DFT results

an isolated Co adatom on Al(111) with 25% Bi in the top layer was studied in transition-state theory on RPBE (remark: not checked against measurements; the adatom is metastable, as it's lower once it enters or rearranges the surface; the adatom is partly embedded, or the surface buckles under it; the added element's arrangement is assumed; the prefactor is assumed, and may be tenfold off), where its rate constant kex(25 °C) per path for exchange with a surface atom equals 4.6e+10 s⁻¹ and its rate constant kex(100 °C) per path for exchange with a surface atom equals 1.5e+11 s⁻¹.